Calculated properties

Calculations on a Ru interstitial in ordered Mg0.75Cd0.25Te in P-43m, No. 215 (chemically ordered alloy, elemental reservoirs (Δμi = 0 for all species)) with rev-vdW-DF2 with HSE06 band edges (remark: a lower state may be missing; not checked against measurements) yield a formation energy with Fermi level in mid gap of 3.60 eV and a most stable charge with Fermi level in mid gap of 1 e.
Calculations on Re substituting for Al in ordered Sc0.125Al0.875N in Cm, No. 8 (ordered compound, not a random alloy, Wyckoff site 2a, 4 × N at d_avg = 1.91 Å, Δμi = 0 for every element i (relative to the pure element)) with r2SCAN with HSE06 band edges (remark: not checked against measurements) yield a formation energy with Fermi level in mid gap of 5.87 eV and a most stable charge with Fermi level in mid gap of 1 e.
With rev-vdW-DF2 with HSE06 band edges, we obtain for Sc substituting for Zn in ordered Mg0.125Zn0.875Se in F-43m, No. 216 (ordered alloy, 4-fold Se-coordinated 4b site, mean host bond length 2.47 Å, pure-element chemical potentials) (remark: not checked against measurements) a formation energy with Fermi level in mid gap of -1.58 eV and a most stable charge with Fermi level in mid gap of 1 e.